Relaxed structures from a DFT study of these cases:
- the reaction Al(CH3COO)2* + F* + CH3COOH(g) → Al(CH3COO)3* + HF(g) at a top Al atom (originally bonded to 3 F and 3 O) on fluorinated α-Al2O3(0001), with 10.2 F per nm²
- the reaction Al(CH3COO)3* → Al vacancy + Al(CH3COO)3(g) at a top Al atom (originally bonded to 3 F and 3 O) on fluorinated α-Al2O3(0001), with 10.2 F per nm²
- the reaction Al* + 3 F* → Al vacancy + AlF3(g) at a top Al atom (originally bonded to 3 F and 3 O) on fluorinated α-Al2O3(0001), with 10.2 F per nm²
- the reaction Al* + 3 F* + 3 CH3COOH(g) → Al vacancy + Al(CH3COO)3(g) + 3 HF(g) at a top Al atom (originally bonded to 3 F and 3 O) on fluorinated α-Al2O3(0001), with 10.2 F per nm²
- a top Al atom (originally bonded to 3 F and 3 O) carrying 2 CH3COO (the surface has 2 F fewer) on fluorinated α-Al2O3(0001), with 10.2 F per nm²
- a top Al atom (originally bonded to 3 F and 3 O) carrying 3 CH3COO (the surface has 3 F fewer) on fluorinated α-Al2O3(0001), with 10.2 F per nm²

They can include metastable forms and reference structures, such as a clean host or a free molecule. Learned potentials proposed many of the starting structures, and made any amorphous part.

A slab (Al56C6F25H9O76), relaxed in r2SCAN+rVV10 with the first 42 atoms held:
172
Lattice="12.5758 0 0 -6.2879 10.891 0 0 0 30" pbc="T T F"
F 8.126 1.446 6.001
F 3.639 3.002 6.001
F -0.848 4.56 6
F 7.23 6.113 6.001
F 2.74 7.672 6
F -1.755 9.225 6
F 6.331 10.783 6
Al 0.031 0.167 7.603
Al 8.114 1.724 7.604
Al 3.624 3.28 7.603
Al -0.867 4.836 7.604
Al 7.217 6.391 7.604
Al 2.726 7.947 7.604
Al -1.766 9.503 7.603
F 8.436 0.029 8.319
F 3.944 1.584 8.319
F -0.547 3.14 8.318
F 7.538 4.697 8.318
F 3.046 6.253 8.318
F -1.445 7.808 8.318
F 6.639 9.364 8.318
O 11.106 0.622 8.385
O 1.325 1.072 8.357
O 6.614 2.178 8.385
O 9.409 2.628 8.357
O 2.123 3.734 8.385
O 4.918 4.184 8.357
O -2.368 5.29 8.385
O 0.427 5.74 8.357
O 5.716 6.846 8.385
O -4.065 7.295 8.357
O 1.225 8.402 8.385
O 4.02 8.852 8.357
O -3.267 9.957 8.384
O -0.472 10.407 8.357
Al 5.508 1.033 9.221
Al 1.017 2.589 9.221
Al 9.102 4.145 9.221
Al 4.61 5.701 9.221
Al 0.118 7.257 9.221
Al -4.372 8.813 9.221
Al 3.712 10.369 9.221
Al 2.664 0.475 9.545
Al 10.746 2.026 9.545
Al 6.255 3.579 9.546
Al 1.763 5.134 9.543
Al -2.728 6.691 9.542
Al 5.359 8.25 9.538
Al 0.87 9.811 9.538
O 4.29 0.108 10.474
O 6.81 0.526 10.486
O 9.612 0.9 10.46
O -0.198 1.671 10.466
O 2.324 2.083 10.489
O 5.119 2.456 10.474
O 7.877 3.227 10.463
O 10.407 3.641 10.482
O 0.626 4.014 10.476
O 3.384 4.783 10.463
O 5.915 5.198 10.481
O 8.712 5.571 10.473
O -1.1 6.329 10.475
O 1.421 6.747 10.487
O 4.223 7.124 10.465
O 6.988 7.888 10.467
O -3.065 8.307 10.494
O -0.269 8.683 10.471
O 2.497 9.44 10.457
O 5.024 9.856 10.482
O -4.759 10.235 10.471
Al 0.012 0.017 11.293
Al 8.098 1.572 11.31
Al 3.604 3.128 11.307
Al -0.891 4.658 11.302
Al 7.197 6.229 11.292
Al 2.714 7.79 11.283
Al -1.777 9.353 11.291
Al 5.391 1.051 11.839
Al 0.868 2.586 11.841
Al 8.955 4.14 11.825
Al 4.481 5.697 11.812
Al -0.014 7.242 11.804
Al -4.5 8.813 11.81
Al 3.593 10.378 11.809
O 8.354 0.13 12.594
O 11.182 0.505 12.601
O 9.188 2.514 12.63
O 2.171 3.617 12.644
O 4.686 4.063 12.624
O -2.32 5.186 12.635
O 5.762 6.744 12.626
O 1.277 8.278 12.608
O 3.799 8.71 12.642
O -3.214 9.856 12.649
O 1.113 0.924 12.655
O 3.872 1.688 12.657
O 6.689 2.045 12.654
O -0.64 3.238 12.686
O 7.443 4.8 12.664
O 0.209 5.598 12.667
O 2.971 6.369 12.653
O 8.292 7.157 12.655
O -1.517 7.924 12.653
O 6.579 9.464 12.657
O -0.698 10.284 12.684
Al 0.97 9.893 13.491
Al 2.735 0.595 13.571
Al 6.284 3.633 13.638
Al 1.848 5.23 13.562
Al -2.658 6.787 13.551
Al 5.42 8.357 13.568
Al 10.735 2.064 13.711
Al 12.444 0.012 13.872
Al 8.067 1.577 13.921
Al 3.53 3.113 13.919
Al -1.006 4.656 13.884
Al 7.064 6.205 13.872
Al 2.597 7.8 13.883
Al -1.905 9.372 13.891
F 6.936 0.373 14.662
O 2.38 1.975 14.74
F 5.079 2.716 14.702
O 1.486 6.653 14.747
O -2.998 8.18 14.738
F -0.312 8.82 14.73
O 2.252 9.314 14.732
O 5.072 9.749 14.727
O 9.56 1.072 14.761
O -0.382 1.509 14.784
O 7.654 3.084 14.788
O 10.483 3.579 14.788
O 3.152 4.645 14.766
O 5.966 5.117 14.76
F 8.641 5.683 14.815
O -1.312 6.193 14.773
F 4.139 7.242 14.816
O 6.755 7.719 14.765
F -4.872 10.334 14.833
F 0.556 4.134 14.855
O -2.328 10.793 14.879
Al -0.028 7.153 15.404
Al -4.526 8.65 15.393
Al 3.54 10.35 15.414
Al 0.887 2.443 15.5
Al 8.956 3.974 15.503
Al 4.451 5.548 15.491
Al 4.265 0.226 16.58
O 4.061 2.093 17.062
F 0.856 2.574 17.14
F 8.882 4.277 17.123
F 4.417 5.809 17.117
O -0.004 7.674 17.091
O -4.66 8.961 17.117
O -1.389 9.394 17.053
F 3.532 10.27 17.08
O 5.859 0.938 17.274
C 5.262 2.062 17.465
H 6.78 3.516 17.512
C -0.411 8.799 17.568
O -3.539 10.824 17.59
C -4.478 10.025 17.808
C 5.939 3.193 18.129
H 5.256 4.021 18.29
H 1.251 9.805 18.323
H 6.152 10.521 18.396
C 0.349 9.329 18.727
C -5.463 10.311 18.879
H 6.372 2.844 19.067
H -0.218 10.074 19.276
H 0.673 8.506 19.361
H 1.128 0.275 19.473
H 6.963 9.419 19.487

A slab (Al56C6F25H9O76), relaxed in r2SCAN+rVV10 with the first 42 atoms held:
172
Lattice="12.5758 0 0 -6.2879 10.891 0 0 0 30" pbc="T T F"
F 8.126 1.446 6.001
F 3.639 3.002 6.001
F -0.848 4.56 6
F 7.23 6.113 6.001
F 2.74 7.672 6
F -1.755 9.225 6
F 6.331 10.783 6
Al 0.031 0.167 7.603
Al 8.114 1.724 7.604
Al 3.624 3.28 7.603
Al -0.867 4.836 7.604
Al 7.217 6.391 7.604
Al 2.726 7.947 7.604
Al -1.766 9.503 7.603
F 8.436 0.029 8.319
F 3.944 1.584 8.319
F -0.547 3.14 8.318
F 7.538 4.697 8.318
F 3.046 6.253 8.318
F -1.445 7.808 8.318
F 6.639 9.364 8.318
O 11.106 0.622 8.385
O 1.325 1.072 8.357
O 6.614 2.178 8.385
O 9.409 2.628 8.357
O 2.123 3.734 8.385
O 4.918 4.184 8.357
O -2.368 5.29 8.385
O 0.427 5.74 8.357
O 5.716 6.846 8.385
O -4.065 7.295 8.357
O 1.225 8.402 8.385
O 4.02 8.852 8.357
O -3.267 9.957 8.384
O -0.472 10.407 8.357
Al 5.508 1.033 9.221
Al 1.017 2.589 9.221
Al 9.102 4.145 9.221
Al 4.61 5.701 9.221
Al 0.118 7.257 9.221
Al -4.372 8.813 9.221
Al 3.712 10.369 9.221
Al 2.667 0.474 9.542
Al 10.749 2.03 9.539
Al 6.254 3.585 9.546
Al 1.764 5.134 9.543
Al -2.732 6.689 9.549
Al 5.36 8.247 9.538
Al 0.866 9.806 9.537
O 4.291 0.108 10.472
O 6.815 0.521 10.482
O 9.613 0.897 10.456
O -0.199 1.667 10.466
O 2.325 2.086 10.49
O 5.12 2.455 10.469
O 7.878 3.229 10.458
O 10.409 3.638 10.482
O 0.626 4.013 10.474
O 3.387 4.784 10.462
O 5.918 5.201 10.485
O 8.711 5.569 10.48
O -1.103 6.328 10.477
O 1.419 6.743 10.486
O 4.223 7.125 10.466
O 6.982 7.894 10.464
O -3.066 8.31 10.487
O -0.272 8.68 10.474
O 2.494 9.438 10.463
O 5.02 9.861 10.487
O -4.758 10.237 10.468
Al 0.02 0.016 11.286
Al 8.101 1.579 11.268
Al 3.611 3.134 11.309
Al -0.892 4.662 11.311
Al 7.196 6.237 11.315
Al 2.709 7.777 11.283
Al -1.783 9.344 11.294
Al 5.379 1.047 11.829
Al 0.889 2.592 11.826
Al 8.954 4.15 11.846
Al 4.491 5.696 11.821
Al -0.037 7.237 11.818
Al -4.502 8.813 11.811
Al 3.593 10.361 11.798
O 8.367 0.123 12.617
O 11.16 0.509 12.613
O 6.683 2.045 12.626
O 9.193 2.491 12.617
O 2.177 3.622 12.642
O 4.694 4.062 12.631
O -2.313 5.175 12.647
O 5.767 6.737 12.641
O 8.282 7.179 12.635
O 1.274 8.271 12.611
O 3.798 8.708 12.642
O -3.219 9.864 12.642
O 1.109 0.926 12.65
O 3.871 1.692 12.651
O -0.623 3.241 12.666
O 7.445 4.791 12.678
O 0.207 5.598 12.675
O 2.972 6.369 12.655
O -1.536 7.914 12.672
O 6.566 9.473 12.654
O -0.7 10.279 12.669
Al 0.951 9.866 13.484
Al 2.74 0.599 13.568
Al 10.796 2.086 13.599
Al 1.843 5.232 13.567
Al -2.71 6.762 13.631
Al 5.42 8.348 13.569
Al 6.315 3.643 13.677
Al 8.003 1.54 13.829
Al 12.452 0 13.869
Al 3.537 3.121 13.915
Al -1.033 4.666 13.911
Al 7.106 6.2 13.917
Al 2.604 7.801 13.884
Al -1.912 9.371 13.885
F 6.918 0.349 14.636
O 2.379 1.981 14.735
F 5.084 2.712 14.701
F 8.659 5.852 14.749
F -0.302 8.827 14.726
O 2.26 9.331 14.73
O 5.04 9.773 14.72
O -0.391 1.497 14.765
O 7.666 2.998 14.806
O 10.532 3.509 14.778
F 0.562 4.132 14.845
O 3.154 4.649 14.767
O 5.974 5.113 14.783
O -1.3 6.195 14.8
O 1.495 6.664 14.756
F 4.139 7.25 14.818
O 6.734 7.745 14.767
O -2.991 8.225 14.762
F -4.878 10.335 14.838
O 9.492 1.19 14.897
O -2.315 10.814 14.861
Al -0.021 7.161 15.414
Al -4.53 8.645 15.409
Al 3.527 10.361 15.43
Al 0.877 2.44 15.483
Al 4.452 5.554 15.492
Al 9.18 2.919 15.683
Al 4.278 0.243 16.563
H 6.473 3.79 17.04
O 5.926 0.969 17.149
O 4.093 2.087 17.085
F 0.819 2.557 17.124
F 4.404 5.827 17.116
O 0.023 7.715 17.093
O -4.688 8.967 17.132
O -1.368 9.43 17.066
F 3.514 10.335 17.092
F 9.161 3.086 17.32
C 5.331 2.086 17.371
C -0.379 8.842 17.567
O -3.541 10.828 17.55
C -4.483 10.043 17.799
C 6.043 3.264 17.899
H 1.289 9.87 18.284
H 5.355 3.94 18.399
H 6.173 10.614 18.397
H 6.876 2.96 18.529
C 0.398 9.391 18.706
C -5.45 10.365 18.877
H 0.737 8.579 19.347
H -0.166 10.137 19.256
H 1.174 0.321 19.466
H 6.943 9.482 19.489

A slab (Al56C6F25H9O76), relaxed in r2SCAN+rVV10 with the first 42 atoms held:
172
Lattice="12.5758 0 0 -6.2879 10.891 0 0 0 30" pbc="T T F"
F 8.126 1.446 6.001
F 3.639 3.002 6.001
F -0.848 4.56 6
F 7.23 6.113 6.001
F 2.74 7.672 6
F -1.755 9.225 6
F 6.331 10.783 6
Al 0.031 0.167 7.603
Al 8.114 1.724 7.604
Al 3.624 3.28 7.603
Al -0.867 4.836 7.604
Al 7.217 6.391 7.604
Al 2.726 7.947 7.604
Al -1.766 9.503 7.603
F 8.436 0.029 8.319
F 3.944 1.584 8.319
F -0.547 3.14 8.318
F 7.538 4.697 8.318
F 3.046 6.253 8.318
F -1.445 7.808 8.318
F 6.639 9.364 8.318
O 11.106 0.622 8.385
O 1.325 1.072 8.357
O 6.614 2.178 8.385
O 9.409 2.628 8.357
O 2.123 3.734 8.385
O 4.918 4.184 8.357
O -2.368 5.29 8.385
O 0.427 5.74 8.357
O 5.716 6.846 8.385
O -4.065 7.295 8.357
O 1.225 8.402 8.385
O 4.02 8.852 8.357
O -3.267 9.957 8.384
O -0.472 10.407 8.357
Al 5.508 1.033 9.221
Al 1.017 2.589 9.221
Al 9.102 4.145 9.221
Al 4.61 5.701 9.221
Al 0.118 7.257 9.221
Al -4.372 8.813 9.221
Al 3.712 10.369 9.221
Al 2.664 0.475 9.544
Al 10.745 2.026 9.546
Al 6.255 3.58 9.546
Al 1.763 5.134 9.543
Al -2.728 6.69 9.542
Al 5.359 8.25 9.538
Al 0.871 9.811 9.538
O 4.29 0.109 10.471
O 6.811 0.526 10.485
O 9.612 0.899 10.461
O -0.198 1.67 10.467
O 2.323 2.085 10.488
O 5.12 2.456 10.473
O 7.877 3.227 10.463
O 10.407 3.641 10.482
O 0.625 4.014 10.478
O 3.383 4.784 10.462
O 5.915 5.199 10.481
O 8.713 5.571 10.474
O -1.1 6.329 10.475
O 1.421 6.746 10.488
O 4.223 7.125 10.466
O 6.989 7.887 10.468
O -3.065 8.306 10.492
O -0.269 8.682 10.47
O 2.497 9.44 10.459
O 5.023 9.856 10.482
O -4.759 10.235 10.47
Al 0.012 0.016 11.292
Al 8.098 1.572 11.311
Al 3.605 3.129 11.304
Al -0.892 4.659 11.304
Al 7.197 6.227 11.295
Al 2.713 7.79 11.285
Al -1.778 9.353 11.282
Al 5.391 1.05 11.838
Al 0.867 2.588 11.839
Al 8.954 4.14 11.828
Al 4.482 5.699 11.813
Al -0.014 7.24 11.804
Al -4.501 8.81 11.809
Al 3.594 10.378 11.811
O 8.353 0.129 12.598
O 11.184 0.506 12.603
O 3.869 1.689 12.65
O 9.188 2.512 12.627
O 2.168 3.614 12.649
O 4.685 4.065 12.617
O -2.32 5.186 12.639
O 5.765 6.747 12.629
O 1.278 8.276 12.609
O 3.8 8.711 12.646
O -3.213 9.852 12.639
O 1.117 0.929 12.659
O 6.688 2.042 12.655
O -0.64 3.238 12.688
O 7.443 4.802 12.665
O 0.208 5.598 12.668
O 2.972 6.369 12.655
O 8.295 7.159 12.662
O -1.52 7.919 12.653
O 6.579 9.465 12.655
O -0.695 10.281 12.676
Al 0.969 9.89 13.491
Al 2.74 0.594 13.565
Al 6.282 3.632 13.648
Al 1.847 5.231 13.566
Al -2.659 6.782 13.562
Al 5.424 8.357 13.57
Al 10.734 2.068 13.711
Al 12.447 0.014 13.87
Al 8.065 1.578 13.921
Al 3.532 3.118 13.912
Al -1.009 4.656 13.888
Al 7.068 6.205 13.877
Al 2.602 7.797 13.886
Al -1.903 9.362 13.872
F 6.934 0.369 14.678
F 5.067 2.727 14.693
F -0.31 8.816 14.716
O 2.252 9.313 14.736
O 5.078 9.75 14.729
O 9.561 1.072 14.759
O -0.375 1.51 14.787
O 2.406 1.972 14.767
O 7.657 3.084 14.78
O 10.481 3.578 14.788
F 0.559 4.135 14.848
O 3.151 4.645 14.767
O 5.968 5.12 14.757
F 8.645 5.68 14.824
O -1.308 6.194 14.781
O 1.487 6.654 14.75
F 4.142 7.237 14.824
O 6.762 7.722 14.773
O -2.992 8.184 14.752
F -4.864 10.335 14.812
O -2.317 10.789 14.847
Al -0.024 7.158 15.409
Al -4.523 8.658 15.402
Al 3.544 10.35 15.407
Al 0.894 2.449 15.495
Al 8.952 3.96 15.52
Al 4.457 5.536 15.5
Al 4.259 0.186 16.543
O 5.066 1.628 17.075
F 0.883 2.62 17.132
F 8.907 4.231 17.143
F 4.414 5.768 17.128
O 0.023 7.729 17.081
O -4.639 9.051 17.115
O -1.202 9.558 17.052
F 3.526 10.285 17.074
O 2.676 0.107 17.406
C -0.251 8.892 17.548
C -4.527 10.189 17.698
H 6.803 3.232 18.198
H 1.467 9.885 18.162
H 6.079 10.687 18.204
C 5.238 1.801 18.385
H 5.212 3.923 18.429
C 0.595 9.413 18.639
C 5.866 3.107 18.744
C -5.537 10.552 18.716
H 1.027 0.575 19.229
O 4.905 0.944 19.189
H 0.975 8.591 19.241
H 0.064 10.16 19.223
H 6.904 9.717 19.404
H 6.04 3.161 19.814

A slab (Al56C6F25H9O76), relaxed in r2SCAN+rVV10 with the first 42 atoms held:
172
Lattice="12.5758 0 0 -6.2879 10.891 0 0 0 30" pbc="T T F"
F 8.126 1.446 6.001
F 3.639 3.002 6.001
F -0.848 4.56 6
F 7.23 6.113 6.001
F 2.74 7.672 6
F -1.755 9.225 6
F 6.331 10.783 6
Al 0.031 0.167 7.603
Al 8.114 1.724 7.604
Al 3.624 3.28 7.603
Al -0.867 4.836 7.604
Al 7.217 6.391 7.604
Al 2.726 7.947 7.604
Al -1.766 9.503 7.603
F 8.436 0.029 8.319
F 3.944 1.584 8.319
F -0.547 3.14 8.318
F 7.538 4.697 8.318
F 3.046 6.253 8.318
F -1.445 7.808 8.318
F 6.639 9.364 8.318
O 11.106 0.622 8.385
O 1.325 1.072 8.357
O 6.614 2.178 8.385
O 9.409 2.628 8.357
O 2.123 3.734 8.385
O 4.918 4.184 8.357
O -2.368 5.29 8.385
O 0.427 5.74 8.357
O 5.716 6.846 8.385
O -4.065 7.295 8.357
O 1.225 8.402 8.385
O 4.02 8.852 8.357
O -3.267 9.957 8.384
O -0.472 10.407 8.357
Al 5.508 1.033 9.221
Al 1.017 2.589 9.221
Al 9.102 4.145 9.221
Al 4.61 5.701 9.221
Al 0.118 7.257 9.221
Al -4.372 8.813 9.221
Al 3.712 10.369 9.221
Al 2.663 0.474 9.543
Al 10.749 2.027 9.544
Al 6.252 3.579 9.55
Al 1.764 5.134 9.546
Al -2.725 6.691 9.536
Al 5.356 8.25 9.539
Al 0.871 9.812 9.537
O 4.292 0.113 10.474
O 6.808 0.533 10.495
O 9.612 0.901 10.461
O -0.199 1.67 10.46
O 2.328 2.076 10.491
O 5.118 2.46 10.488
O 7.874 3.226 10.466
O 10.407 3.642 10.478
O 0.63 4.011 10.472
O 3.395 4.779 10.477
O 5.911 5.193 10.495
O 8.714 5.57 10.47
O -1.099 6.333 10.462
O 1.427 6.751 10.482
O 4.224 7.122 10.471
O 6.984 7.883 10.464
O -3.069 8.303 10.483
O -0.268 8.691 10.466
O 2.495 9.444 10.459
O 5.019 9.858 10.482
O -4.765 10.232 10.463
Al 0.009 0.02 11.287
Al 8.105 1.575 11.305
Al 3.595 3.123 11.319
Al -0.885 4.663 11.302
Al 7.199 6.226 11.289
Al 2.715 7.789 11.287
Al -1.786 9.35 11.279
Al 5.392 1.055 11.846
Al 0.87 2.592 11.846
Al 8.969 4.14 11.821
Al 4.475 5.689 11.835
Al -0.006 7.247 11.794
Al -4.511 8.811 11.796
Al 3.587 10.38 11.81
O 8.344 0.138 12.602
O 11.174 0.512 12.606
O 1.101 0.922 12.643
O 9.19 2.515 12.624
O 2.199 3.619 12.619
O -2.307 5.178 12.627
O 0.21 5.614 12.633
O 5.76 6.746 12.644
O 8.289 7.154 12.645
O -1.508 7.93 12.623
O 1.273 8.289 12.607
O 3.791 8.712 12.641
O 6.561 9.456 12.641
O -3.22 9.85 12.609
O 3.89 1.685 12.695
O 6.674 2.056 12.69
O -0.64 3.231 12.668
O 4.709 4.038 12.687
O 7.455 4.808 12.663
O 2.964 6.363 12.673
O -0.709 10.302 12.708
Al -2.625 6.769 13.513
Al 0.955 9.901 13.505
Al 2.708 0.591 13.556
Al 6.322 3.661 13.644
Al 1.813 5.213 13.607
Al 5.411 8.361 13.565
Al 10.763 2.08 13.722
Al 12.418 0.013 13.867
Al 8.088 1.586 13.908
Al 3.504 3.113 13.933
Al -0.952 4.653 13.891
Al 7.089 6.226 13.873
Al 2.581 7.805 13.88
Al -1.922 9.364 13.869
F 6.946 0.402 14.697
O 2.356 1.998 14.712
F 0.616 4.199 14.698
O -2.977 8.125 14.673
F -0.33 8.842 14.723
O 2.241 9.326 14.731
O 5.051 9.742 14.722
O 9.57 1.086 14.764
O -0.368 1.49 14.828
O 7.691 3.102 14.775
O -2.062 3.583 14.776
O 3.17 4.656 14.775
O 5.984 5.139 14.756
F 8.649 5.677 14.818
O -1.293 6.197 14.762
O 1.484 6.682 14.769
F 4.142 7.264 14.827
O 6.773 7.732 14.799
F -4.945 10.305 14.758
O -2.515 10.69 14.894
O 5.041 2.68 15.017
Al -4.468 8.673 15.316
Al -0.037 7.174 15.424
Al 3.531 10.358 15.406
Al 9.003 3.989 15.496
Al 4.457 5.586 15.468
Al 0.942 2.225 15.72
C 5.196 2.382 16.268
Al -2.688 10.817 16.667
O 4.554 1.467 16.828
H 6.454 4.072 16.762
F -3.979 9.265 16.839
O 1.777 0.893 16.89
F 0.638 3.237 17.009
F 8.952 4.254 17.122
F 4.462 5.755 17.107
O -0.047 7.816 17.077
O -1.396 9.568 17.075
F 3.473 10.305 17.075
C 6.128 3.123 17.159
H 7.004 2.493 17.33
C -0.395 8.971 17.527
H 5.629 3.257 18.118
H 1.399 9.886 18.096
C 1.915 0.736 18.174
O 2.984 0.168 18.501
C 0.464 9.57 18.577
H -0.066 0.672 18.861
H 0.707 2.234 19.006
H -0.022 10.423 19.043
C 0.874 1.163 19.127
H 0.736 8.813 19.312
H 1.163 0.911 20.142

A slab (Al56C6F25H9O76), relaxed in r2SCAN+rVV10 with the first 42 atoms held:
172
Lattice="12.5758 0 0 -6.2879 10.891 0 0 0 30" pbc="T T F"
F 8.126 1.446 6.001
F 3.639 3.002 6.001
F -0.848 4.56 6
F 7.23 6.113 6.001
F 2.74 7.672 6
F -1.755 9.225 6
F 6.331 10.783 6
Al 0.031 0.167 7.603
Al 8.114 1.724 7.604
Al 3.624 3.28 7.603
Al -0.867 4.836 7.604
Al 7.217 6.391 7.604
Al 2.726 7.947 7.604
Al -1.766 9.503 7.603
F 8.436 0.029 8.319
F 3.944 1.584 8.319
F -0.547 3.14 8.318
F 7.538 4.697 8.318
F 3.046 6.253 8.318
F -1.445 7.808 8.318
F 6.639 9.364 8.318
O 11.106 0.622 8.385
O 1.325 1.072 8.357
O 6.614 2.178 8.385
O 9.409 2.628 8.357
O 2.123 3.734 8.385
O 4.918 4.184 8.357
O -2.368 5.29 8.385
O 0.427 5.74 8.357
O 5.716 6.846 8.385
O -4.065 7.295 8.357
O 1.225 8.402 8.385
O 4.02 8.852 8.357
O -3.267 9.957 8.384
O -0.472 10.407 8.357
Al 5.508 1.033 9.221
Al 1.017 2.589 9.221
Al 9.102 4.145 9.221
Al 4.61 5.701 9.221
Al 0.118 7.257 9.221
Al -4.372 8.813 9.221
Al 3.712 10.369 9.221
Al 2.67 0.477 9.544
Al 10.752 2.033 9.534
Al 6.248 3.583 9.547
Al -2.727 6.693 9.539
Al 5.357 8.246 9.539
Al 0.868 9.806 9.536
Al 1.765 5.132 9.552
O 4.3 0.106 10.468
O 6.818 0.519 10.485
O 9.617 0.906 10.464
O -0.204 1.676 10.463
O 2.325 2.085 10.49
O 5.125 2.452 10.478
O 7.879 3.231 10.456
O 10.412 3.648 10.486
O 0.625 4.012 10.487
O 3.384 4.775 10.471
O 5.914 5.197 10.478
O 8.712 5.574 10.476
O -1.109 6.335 10.47
O 1.42 6.75 10.485
O 4.219 7.121 10.466
O 6.985 7.891 10.465
O -3.065 8.303 10.482
O -0.267 8.683 10.469
O 2.498 9.44 10.463
O 5.022 9.86 10.481
O -4.754 10.237 10.468
Al 0.028 0.02 11.281
Al 8.089 1.574 11.274
Al 3.609 3.119 11.335
Al -0.889 4.686 11.316
Al 7.182 6.232 11.3
Al 2.713 7.774 11.293
Al -1.781 9.346 11.276
Al 5.388 1.047 11.849
Al 0.898 2.604 11.84
Al 8.943 4.183 11.814
Al 4.463 5.689 11.831
Al -0.005 7.24 11.814
Al -4.496 8.803 11.813
Al 3.597 10.347 11.793
O 8.396 0.151 12.623
O 11.202 0.49 12.589
O 1.083 0.953 12.642
O 6.708 2.052 12.644
O 9.197 2.536 12.602
O 4.696 4.055 12.633
O 0.193 5.603 12.637
O 5.758 6.744 12.628
O 8.297 7.156 12.64
O -1.506 7.912 12.649
O 1.281 8.295 12.617
O 3.8 8.702 12.636
O 6.569 9.468 12.642
O -3.189 9.846 12.607
O 3.873 1.666 12.656
O -0.646 3.231 12.694
O 2.184 3.598 12.672
O 7.434 4.808 12.655
O -2.32 5.145 12.684
O 2.953 6.354 12.669
O -0.665 10.277 12.694
Al 10.76 2.055 13.406
Al 2.687 0.536 13.549
Al 0.986 9.9 13.507
Al 6.277 3.66 13.641
Al -2.665 6.786 13.596
Al 5.42 8.348 13.574
Al 1.803 5.195 13.657
Al 8.088 1.62 13.873
Al -0.973 4.664 13.946
Al 7.082 6.251 13.886
Al 2.598 7.782 13.882
Al -1.864 9.319 13.857
Al 6.204 10.849 13.892
Al 3.525 3.087 13.962
F 7.006 0.419 14.661
O 9.719 1.136 14.704
F 5.102 2.731 14.734
F 8.668 5.695 14.74
O 6.778 7.79 14.74
O -2.999 8.234 14.709
O 2.283 9.316 14.742
O 5.01 9.749 14.729
F -2.225 10.782 14.727
O 2.515 1.881 14.779
O 7.682 3.1 14.773
F 0.561 4.29 14.762
O 3.186 4.642 14.789
O 6 5.14 14.771
O -1.327 6.208 14.779
O 1.485 6.691 14.754
F 4.153 7.246 14.818
F -0.335 8.835 14.837
O -0.366 1.527 14.897
O -4.831 10.525 14.867
O 10.479 3.526 14.961
Al -4.513 8.794 15.415
Al 4.477 5.55 15.502
Al -0.028 7.13 15.484
Al 3.489 10.381 15.458
Al 8.85 4.04 15.655
Al 1.227 1.368 15.806
Al 10.859 2.033 16.061
O 8.538 0.109 16.825
O 11.002 0.275 16.888
O 9.222 2.244 16.932
H 6.362 1.859 16.962
O 1.362 2.765 16.988
F 8.646 4.815 17.097
F 4.441 5.857 17.123
F -0.025 7.312 17.123
F -4.449 8.76 17.069
C 8.353 1.302 17.159
O 0.609 0.331 17.259
O -0.822 2.952 17.349
C 5.79 10.679 17.434
C 0.383 3.306 17.568
H 5.466 8.616 17.607
C 7.07 1.704 17.785
H 0.253 5.339 18.105
H 7.172 2.637 18.333
C 5.631 9.47 18.274
H 6.682 0.897 18.403
C 0.625 4.404 18.535
H 1.685 4.505 18.749
H 6.535 9.27 18.838
H 4.75 9.569 18.907
H 0.047 4.227 19.442
